First-principles data

formula & space group & case & method & remark & average κ$_{L}$ at 300 K [W/(m K)] & lattice contribution to the thermal conductivity normal to the c axis at 300 K [W/(m K)] & c-axis component of the lattice thermal conductivity tensor at 300 K [W/(m K)] & directionally averaged lattice thermal conductivity at 300 K without isotope scattering [W/(m K)] & lab value \\
\hline
HZO & I$\bar{4}$m2, no. 119 & - & PBEsol & doubtful: two programs disagree under PBEsol & 14.10 & 17.61 & 7.074 & 14.20 & - \\
chalcopyrite AlGaAs$_{2}$ & - & - & PET-MAD-S 1.6 (machine-learned potential) & - & 37.34 & 37.73 & 36.58 & 37.87 & Al0.5Ga0.5As (alloy, F-43m): thermal conductivity = 11 W/(m K) (alloy) \\
zirconium silicate & I4$_{1}$/amd, no. 141 & - & r²SCAN & - & 22.48 & 21.33 & 24.75 & 22.94 & thermal conductivity = 5 W/(m K) (zircon, ceramic), thermal conductivity = 4.01 W/(m K) (zircon, single crystal, in the basal plane, 318.7 K, natural crystal with some impurity), thermal conductivity = 4.8 W/(m K) (zircon, along c, 298 K) \\
wurtzite MgSe & P63mc & +1.2% biaxial strain in the (10-10) plane & PET-MAD-S 1.6 (machine-learned potential) & - & 23.12 & 22.13 & 25.12 & 25.59 & - \\